compound & case & theory & remark & result \\
\hline
otherwise H-covered Si(110) & reaction Ge2H6(g) → Ge2H5* + H* (dissociative adsorption) at two bonded surface atoms (bare Si and bare Si), 1.25 nm² cell & RPBE//r2SCAN+rVV10 & not checked against measurements & E$_{ads}$ before reaction (negative = bound) 0.16 eV; reaction energy ΔE, separated reactants → product, at the most favorable site found -1.78 eV \\
amorphous SiO$_{2}$ with a free OH density of 1.4 nm⁻² & etch step (*O)3Si(OH) + HF(g) → (*O)3SiF + H2O(g) (HF replacing OH), at the Si that starts bonded to O at 1.62, O at 1.63, O at 1.65 and O at 1.66 Å, whose 1.62 Å bond breaks, 1.45 nm² cell & HSE06-D3(BJ)//r2SCAN+rVV10 with a CCSD(T) cluster correction & not checked against measurements; one patch of a glass that a learned potential made; one site of one small amorphous model; the surface is metastable, as it has a lower form & adsorption energy E$_{ads}$ before reaction (negative = exothermic) -0.39 eV; energy of reaction for infinitely separated reactants and products -0.39 eV; E(adsorbed products) − E(separated reactants) -0.42 eV; desorption energy of the gas-phase product 0.03 eV \\